compound & space group & case & method & remark & result \\
\hline
RbPb$_{2}$PBr$_{2}$ & P-6m2 & (0001) in-plane biaxial strain of +1% & PBE & - & strain-induced change in total energy 0.931 meV/atom; mean in-plane stress σ$_{∥}$ (positive = tensile) 0.463 GPa \\
ordered Ge$_{1.5}$Si$_{1.5}$N$_{4}$ & P-6 & (0001) in-plane biaxial strain of -2.25% & PET-OMAD-S (machine-learned potential) & - & strain-induced change in total energy 16.14 meV/atom; mean in-plane stress σ$_{∥}$ (positive = tensile) -10.18 GPa \\
InGa2As3 & P3m1 & -0.8% biaxial strain in the (10-10) plane & vdW-DF-C09 & - & strain-induced change in total energy 1.145 meV/atom; mean in-plane stress σ$_{∥}$ (positive = tensile) -0.954 GPa \\
ScSbGe$_{2}$Te$_{2}$ & P4mm & (001) in-plane biaxial strain of +0.5% & PET-MAD-S 1.6 (machine-learned potential) & - & strain-induced change in total energy 0.252 meV/atom; mean in-plane stress σ$_{∥}$ (positive = tensile) 0.328 GPa \\
ordered Ge$_{0.75}$Si$_{0.25}$ & P-6m2 & -1% axial strain in the [0001] direction & PBEsol & - & strain-induced change in total energy 1.121 meV/atom; σ (uniaxial, tension positive) -1.619 GPa \\
Hg3Zn2Se2Te3 & R3m & +1.2% uniaxial strain along [11-20] & Stillinger-Weber (force field) & - & strain-induced change in total energy 0.612 meV/atom; σ (uniaxial, tension positive) 0.562 GPa \\
Si2CGe & Cm & +2% biaxial strain in the (010) plane, other dimensions held & CHGNet 0.3.0 (machine-learned potential) & doubtful: it relaxed to a cell whose proportions differ from the given one's by over 8% & strain-induced change in total energy 11.27 meV/atom; mean in-plane stress σ$_{∥}$ (positive = tensile) 5.594 GPa \\
La$_{2}$NCl$_{3}$ & Ibam & (001) plane strained biaxially by +1%, remaining dimensions unchanged & PET-MAD-S 1.6 (machine-learned potential) & - & strain-induced change in total energy 1.535 meV/atom; mean in-plane stress σ$_{∥}$ (positive = tensile) 0.977 GPa \\
GePtS$_{2}$Se$_{2}$ & P3m1 & (0001) in-plane biaxial strain of +1.5% & PBE+D3(BJ) & - & strain-induced change in total energy 4.166 meV/atom; mean in-plane stress σ$_{∥}$ (positive = tensile) 2.286 GPa \\
Cu2O & Pn-3m & +1.6% biaxial strain in the (110) plane & rigid-ion Morse (force field) & - & strain-induced change in total energy 1.542 meV/atom; mean in-plane stress σ$_{∥}$ (positive = tensile) 1.226 GPa \\
ordered Zr$_{0.75}$Hf$_{0.25}$O$_{2}$ & Pmm2 & +3% uniaxial deformation along [001], cell otherwise fixed & PET-MAD-S 1.6 (machine-learned potential) & - & strain-induced change in total energy 8.605 meV/atom; σ (uniaxial, tension positive) 7.734 GPa \\
Cr$_{6}$CdGe & Pm-3 & (001) in-plane biaxial strain of -0.8% & MACE-MPA-0 (machine-learned potential) & - & strain-induced change in total energy 1.619 meV/atom; mean in-plane stress σ$_{∥}$ (positive = tensile) -2.607 GPa \\
barium metatitanate & Amm2 & (010) in-plane biaxial strain of -0.75% & PBEsol & - & strain-induced change in total energy 1.722 meV/atom; mean in-plane stress σ$_{∥}$ (positive = tensile) -2.628 GPa \\
HfMoSi2C4 & P3m1 & -3% biaxial strain in the (0001) plane & PET-OMat-S (machine-learned potential) & - & strain-induced change in total energy 26.93 meV/atom; mean in-plane stress σ$_{∥}$ (positive = tensile) -12.11 GPa \\
D019 Ti3Ga & P63/mmc & -0.75% uniaxial strain along [11-20] & rev-vdW-DF2 & - & strain-induced change in total energy 0.222 meV/atom; σ (uniaxial, tension positive) -0.788 GPa \\
bixbyite diindium trioxide & - & (001) in-plane biaxial strain of -3% & PBEsol & doubtful: two programs disagree under PBEsol & strain-induced change in total energy 19.09 meV/atom \\
Si$_{2}$GeO$_{6}$ & C2 & (010) in-plane biaxial strain of +0.8% & rigid-ion Morse (force field) & - & strain-induced change in total energy 0.477 meV/atom; mean in-plane stress σ$_{∥}$ (positive = tensile) 0.681 GPa \\
HfSnS$_{4}$ & P-3m1 & (0001) in-plane biaxial strain of -1.2% & PET-OMat-S+D3(BJ) (machine-learned potential) & - & strain-induced change in total energy 3.445 meV/atom; mean in-plane stress σ$_{∥}$ (positive = tensile) -2.101 GPa \\
copper monoxide & P4$_{2}$/mmc & +1% axial strain in the [110] direction & PET-MAD-S 1.6 (machine-learned potential) & - & strain-induced change in total energy 0.041 meV/atom; σ (uniaxial, tension positive) 0.093 GPa \\
orthorhombic barium lead oxide & - & -1.5% uniaxial deformation along [100], cell otherwise fixed & LDA & - & strain-induced change in total energy 2.599 meV/atom; σ (uniaxial, tension positive) -3.320 GPa \\
CdZn2S2Se & I-4m2 & +2% uniaxial strain along [100], other dimensions held & PBEsol & - & strain-induced change in total energy 2.574 meV/atom; σ (uniaxial, tension positive) 2.104 GPa \\
ordered W$_{0.5}$Mo$_{0.5}$SeTe & P-6m2 & (0001) in-plane biaxial strain of -2.25% & SevenNet-0+D3(BJ) (machine-learned potential) & - & strain-induced change in total energy 13.12 meV/atom; mean in-plane stress σ$_{∥}$ (positive = tensile) -4.317 GPa \\
ZB indium monophosphide & - & -3% axial strain in the [110] direction & PBE+D3(BJ) & - & strain-induced change in total energy 6.399 meV/atom; σ (uniaxial, tension positive) -2.679 GPa \\
Zr$_{2}$O$_{3}$S & Pmm2 & (001) in-plane biaxial strain of +2% & PET-OMat-S (machine-learned potential) & - & strain-induced change in total energy 8.483 meV/atom; mean in-plane stress σ$_{∥}$ (positive = tensile) 3.953 GPa \\
copper diarsenate & C2 & (100) in-plane biaxial strain of +2% & SevenNet-l3i5 (machine-learned potential) & not the ground state & strain-induced change in total energy 3.564 meV/atom; mean in-plane stress σ$_{∥}$ (positive = tensile) 2.124 GPa \\
ordered Mg$_{0.8}$Zn$_{0.2}$O & R-3m & -1.5% axial strain in the [0001] direction & SevenNet-0 (machine-learned potential) & - & strain-induced change in total energy 1.630 meV/atom; σ (uniaxial, tension positive) -3.552 GPa \\
19H-carborundum & - & (0001) in-plane biaxial strain of +3% & Tersoff (force field) & - & strain-induced change in total energy 32.34 meV/atom; mean in-plane stress σ$_{∥}$ (positive = tensile) 15.77 GPa \\
ordered CoGe$_{0.5}$Si$_{0.5}$ & P2$_{1}$ & -0.75% axial strain in the [100] direction & r2SCAN & - & strain-induced change in total energy 0.539 meV/atom; σ (uniaxial, tension positive) -2.013 GPa \\
Fe2PtNi & Pmmm & +4.5% biaxial strain in the (010) plane, other dimensions held & PET-OMat-S (machine-learned potential) & - & strain-induced change in total energy 57.02 meV/atom; mean in-plane stress σ$_{∥}$ (positive = tensile) 15.15 GPa \\
HfWTi$_{2}$O$_{8}$ & C222 & (001) in-plane biaxial strain of +1% & PET-OMat-S (machine-learned potential) & - & strain-induced change in total energy 1.400 meV/atom; mean in-plane stress σ$_{∥}$ (positive = tensile) 1.744 GPa \\
ordered Hg$_{0.25}$Zn$_{0.75}$S$_{0.5}$Se$_{0.5}$ & Cm & +0.75% axial strain in the [100] direction & r2SCAN & - & strain-induced change in total energy 0.272 meV/atom; σ (uniaxial, tension positive) 0.591 GPa \\
Ba3TaTi2O9 & P4/mmm & +2% biaxial strain in the (001) plane, other dimensions held & MACE-MPA-0 (machine-learned potential) & - & strain-induced change in total energy 12.40 meV/atom; mean in-plane stress σ$_{∥}$ (positive = tensile) 6.920 GPa \\